First-principles data

r2SCAN ΔSCF on r2SCAN+rVV10 geometries gives a surface O atom (bonded to 2 La, and to Ta of the adsorbate; 0.1 Å below the adsorbate-free surface's top heavy atom) beside the adsorbed product of the step O-H* + Ta(NtBu)(NEt2)3 → O-Ta(NtBu)(NEt2)2* + HNEt2 on hydroxylated hexagonal La2O3(0001), with 10.0 OH per nm² (coverage 0.83 per nm²) (remark: its lab check passed, but had no case like this; one of several forms of this termination; the surface is metastable, as it has a lower form; the substrate's O line converged slowly; the product may have lower forms) an initial-state component of the O 1s binding energy shift with respect to the substrate line of 0.52 eV.